With DFT (LDA), we obtain for Pb4Te3Se (space group Pm-3m) (remark: doubtful: the cell and its end members may not have kept one structure) an energy of mixing from PbSe and PbTe in the Fm-3m structure of 24.34 meV/atom.